DFT results

Sr2Zn4In3Ge (P-4m2, tetragonal); r2SCAN meta-GGA; mean Bader basin volume (Sr) 20.4 Å³; mean Bader basin volume (Zn) 20.5 Å³; mean Bader basin volume (In) 27.5 Å³; mean Bader basin volume (Ge) 26.1 Å³
BaSnS2 (P2_1/c, monoclinic); r2SCAN+rVV10; mean Bader basin volume (Ba) 26.8 Å³; mean Bader basin volume (Sn) 26.7 Å³; mean Bader basin volume (S) 30.9 Å³
Y6RuPd5 (Cmmm, orthorhombic); r2SCAN meta-GGA; mean Bader basin volume (Y) 15.3 Å³; mean Bader basin volume (Ru) 27.8 Å³; mean Bader basin volume (Pd) 26.6 Å³
Rb3PbSn2Cl9 (P-3m1, trigonal); r2SCAN+rVV10; mean Bader basin volume (Rb) 33.0 Å³; mean Bader basin volume (Pb) 23.4 Å³; mean Bader basin volume (Sn) 20.5 Å³; mean Bader basin volume (Cl) 36.6 Å³
Ba6TeS4 (Cmcm, orthorhombic); r2SCAN+rVV10; mean Bader basin volume (Ba) 30.9 Å³; mean Bader basin volume (Te) 56.7 Å³; mean Bader basin volume (S) 37.1 Å³
Ir3Te2Se4 (C2/m, monoclinic); r2SCAN meta-GGA; mean Bader basin volume (Ir) 18.6 Å³; mean Bader basin volume (Te) 24.0 Å³; mean Bader basin volume (Se) 22.2 Å³
WGa12Al6 (R-3, rhombohedral); r2SCAN meta-GGA; mean Bader basin volume (W) 26.5 Å³; mean Bader basin volume (Ga) 20.1 Å³; mean Bader basin volume (Al) 11.3 Å³
CaSn2O3 (Pnma); r2SCAN+rVV10; mean Bader basin volume (Ca) 11.9 Å³; mean Bader basin volume (Sn) 25.5 Å³; mean Bader basin volume (O) 14.9 Å³
Y2AgIn3 (Fmmm); r2SCAN meta-GGA; mean Bader basin volume (Y) 18.0 Å³; mean Bader basin volume (Ag) 25.5 Å³; mean Bader basin volume (In) 28.4 Å³
CrSi2-type NbGe2; r2SCAN meta-GGA; mean Bader basin volume (Nb) 14.6 Å³; mean Bader basin volume (Ge) 16.9 Å³
Cs3In2I5Br2 (I4/mmm, tetragonal); r2SCAN+rVV10; mean Bader basin volume (Cs) 42.7 Å³; mean Bader basin volume (In) 20.7 Å³; mean Bader basin volume (I) 49.4 Å³; mean Bader basin volume (Br) 48.0 Å³
HfRh6Sb (P4/mmm, tetragonal); r2SCAN meta-GGA; mean Bader basin volume (Hf) 11.6 Å³; mean Bader basin volume (Rh) 15.6 Å³; mean Bader basin volume (Sb) 15.3 Å³
YFe4Ga (F-43m); r2SCAN meta-GGA; mean Bader basin volume (Y) 14.1 Å³; mean Bader basin volume (Fe) 14.6 Å³; mean Bader basin volume (Ga) 18.1 Å³
Cu7GaAl4 (P-1, triclinic); r2SCAN meta-GGA; mean Bader basin volume (Cu) 14.7 Å³; mean Bader basin volume (Ga) 14.6 Å³; mean Bader basin volume (Al) 8.7 Å³
SrU2S6 (P-31m); r2SCAN+rVV10; mean Bader basin volume (Sr) 20.2 Å³; mean Bader basin volume (U) 18.4 Å³; mean Bader basin volume (S) 32.3 Å³
Ba2PtCu (P2_1/m, monoclinic); r2SCAN meta-GGA; mean Bader basin volume (Ba) 30.6 Å³; mean Bader basin volume (Pt) 35.4 Å³; mean Bader basin volume (Cu) 26.7 Å³